Computed values

- NbV2 (space group Fd-3m): r²SCAN heat of formation -0.05 eV per atom
- LaYAgAu (space group Amm2): r²SCAN ħω_p (intraband, unscreened) 3.39 eV, lowest of the three principal unscreened plasma energies 3.22 eV, lowest plasmon energy 10.88 eV, negative of the ratio of the real to the imaginary part of the permittivity at 633 nm 0.75, solar absorptance at zero transmittance 38 %, visible transmittance T_vis at a film thickness of 10 nm 42 %
- CaLa2Te2 (space group P4/mbm): r2SCAN+rVV10 ⟨q_Bader⟩(La) 1.10 e, ⟨q_Bader⟩(Te) -1.53 e
- triclinic CeP5O14: r2SCAN+U Js 0.042 T
- Fe2Zn (space group I4/mmm): r²SCAN net magnetization 1.71 μB per atom
- Au12Zn3Al (space group P4/mmm): r²SCAN heat of formation -0.13 eV per atom
- BaSc2Ge3O10 (space group P2_1/m): r²SCAN energy separation ΔE to the next valence band 0.00 eV
- Y5RhGa2 (space group Pbam): r²SCAN shortest Y–Rh bond length 2.73 Å, shortest Y–Ga bond length 3.04 Å
- Ce3NiSiS7 (space group P63): r²SCAN electronic DOS at the Fermi energy 0.39 per eV per atom
- Ti5NiPd4 (space group P4/mmm): r²SCAN heat of formation -0.50 eV per atom
- LaAg2GaGe (space group P4/nmm): r²SCAN maximum ρλ over the transport axes 24.4 ×10⁻¹⁶ Ω m²
- FeNb3Te6 (space group P6_322): r2SCAN+rVV10 shortest Fe–Te bond length 2.72 Å, shortest Nb–Te bond length 2.79 Å
- Ca3In2O6 (space group Pmc21): r2SCAN shifted to the HSE06 gap long-wavelength refractive index 1.91, ε_inf 3.66, index of refraction at 589 nm 1.95, static electronic birefringence 0.034, 589 nm birefringence 0.034, Abbe value 33
- Ba2MnInS5 (space group Cmc2_1): r2SCAN+rVV10 hole effective mass along [100] 2.1 m0, b-axis hole effective mass 13 m0, hole effective mass along the c axis 38 m0
- ZnNbF6 (space group P-1): r²SCAN heat of formation -3.00 eV per atom
- Y3Ir2PtIn3 (space group P-62m): r²SCAN heat of formation -0.90 eV per atom